First-principles data

## OH-terminated SiO$_{2}$(101) (α-cristobalite, single silanols, 4.9 OH nm⁻²), etch step (*O)3SiCl + HF(g) → (*O)2SiClF + *OH (HF breaking the Si-O back bond), in-plane cell area of 1.63 nm²
transition-state theory on HSE06-D3(BJ)//r2SCAN+rVV10 results
remark: r2SCAN+rVV10 missed its lab check on barriers
log₁₀[r(1 Torr, 25 °C)/s⁻¹] for reaction from the gas phase (r per free site): -15.1
log₁₀[r(1 Torr, 250 °C)/s⁻¹] for reaction from the gas phase (r per free site): -7.6
log₁₀[r(1 Torr, 600 °C)/s⁻¹] for reaction from the gas phase (r per free site): -3.6
log10 of the rate constant in s⁻¹ for reaction from the adsorbed state at 25 °C: -14.4
log10 of the rate constant in s⁻¹ for reaction from the adsorbed state at 250 °C: -2.9
log10 of the rate constant in s⁻¹ for reaction from the adsorbed state at 600 °C: 3.1

## (2×1) Si(100) with H on every dimer atom, one each, etch step (*Si)2(*SiH)SiF + HCl(g) → (*Si)(*SiH)SiClF + *SiH (HCl breaking the Si-Si back bond), cell area 1.18 nm²
transition-state theory on ωB97M-V//r2SCAN+rVV10 results
remark: r2SCAN+rVV10 missed its lab check on barriers
log10 of the rate of passing over the activation barrier in s⁻¹ per available site, gas reactant at 1 Torr, 25 °C: -17.5
log10 of the rate of passing over the activation barrier in s⁻¹ per available site, gas reactant at 1 Torr, 250 °C: -8.7
log10 of the rate of passing over the activation barrier in s⁻¹ per available site, gas reactant at 1 Torr, 600 °C: -3.8
log10 of the rate constant (s⁻¹) from the adsorbed state at 25 °C: -12.4
log10 of the rate constant (s⁻¹) from the adsorbed state at 250 °C: -1.8
log10 of the rate constant (s⁻¹) from the adsorbed state at 600 °C: 3.9

## H/Si(001)-(2×1), H-covered everywhere but the reaction site, reaction SiHCl3(g) → SiHCl2* + Cl* (dissociative adsorption; SiHCl2 goes to the Ge atom and Cl to the Si atom) at the two atoms of one dimer (bare Si and bare Ge), surface supercell of 2.36 nm²
transition-state theory on ωB97M-V//r2SCAN+rVV10 results
remark: r2SCAN+rVV10 missed its lab check on barriers
log10 of the gas-surface reaction rate in s⁻¹ per free site at a reactant gas pressure of 1 Torr and 400 °C: 2.3
log10 of the gas-surface reaction rate in s⁻¹ per free site at a reactant gas pressure of 1 Torr and 600 °C: 2.0
log10 of the gas-surface reaction rate in s⁻¹ per free site at a reactant gas pressure of 1 Torr and 800 °C: 2.0
log10 of the gas-surface reaction rate in s⁻¹ per free site at a reactant gas pressure of 1 Torr and 1000 °C: 1.9
log10 of the rate constant in s⁻¹ from the adsorbed state at 400 °C: 9.6
log10 of the rate constant in s⁻¹ from the adsorbed state at 600 °C: 10.1